Simulation summary

La₂Pd₂O₅ (lanthanum palladium oxide) (P4₂/m), point defect Mg(La) by HSE (remark: further charges may be stable) => (0/−) thermodynamic transition level above the valence band edge 0.49 eV, (0/−) thermodynamic transition level below the conduction band edge 2.39 eV
D023 TiAl₃ (114) surface, top layer TiAl₃, then TiAl₃ by r²SCAN => E_vac − EF 4.4 eV
Ta₄SiTe₄ (Pbam), neutral point defect V(Te), at (0.18, 0.81, 0), Wyckoff 4g, in the Te-rich regime by r2SCAN+rVV10 => energy of formation with atoms fixed at their unrelaxed positions 2.91 eV, variation of the total magnetic moment 0.0 Bohr magnetons
AgMg₂AlTe₄ (silver magnesium aluminum telluride) (I4̄2m), (101) surface plane, top layer a half-occupied layer of Ag, then Te, from the bulk band edges by r2SCAN+rVV10 => valence band maximum below the vacuum level 5.7 eV
monoclinic perovskite BiScO₃, point defect N(O), site (0.16, 0.46, 0.37), multiplicity 8, Wyckoff letter f by r2SCAN with HSE06 band edges => unpaired electron number in the q = +3 state 0.00, unpaired electron number in the q = +1 state 0.00, unpaired electron number in the q = 0 state 1, unpaired electron number in the q = -1 state 0.00
Sc4SbTe4 (C2/m), (001) surface, ending in Te over Sc, Te and Sc by r2SCAN+rVV10 => E_vac − EF 4.3 eV
SrAg₃As₂ (strontium silver arsenide) (C2/m), neutral point defect V(As), 4i, frac. coords. 0.48 0 0.83, μ_As at the As-rich limit by r²SCAN => energy of formation with atoms fixed at their unrelaxed positions 1.37 eV, variation of the total magnetic moment 0.0 Bohr magnetons
Ba5BiPo4O15 (C2/m) by r²SCAN => formation enthalpy -2.0 eV atom⁻¹
Si-I, In(Si)-P(Si) complex by HSE => binding energy (positive = bound) for In(Si)⁻ + P(Si)⁺ ⇌ (In(Si)–P(Si))⁰ 0.88 eV
ZrMnP (zirconium manganese phosphide) (Pnma), (001) surface plane, top layer Mn, then P by r²SCAN => surface energy γ 1.7 J m⁻²
Rb₂Cu₂TiS₄ (rubidium copper titanium sulfide) (P4₂/mcm), point defect N(S) by r2SCAN with HSE06 band edges => emission FWHM at 300 K for electron capture in charge state 0 0.34 eV
Al₇BN₈ (Cm), point defect Be(B) by DD-RSH-CAM (remark: further charges may be stable) => (0/−) thermodynamic transition level above the valence band edge 1.54 eV, (0/−) thermodynamic transition level below the conduction band edge 4.43 eV